SevenNet-0 (machine-learned potential) gives Ca1 Hf2 K1 O6 (Cmmm, orthorhombic) a formation energy of -2.94 eV atom⁻¹.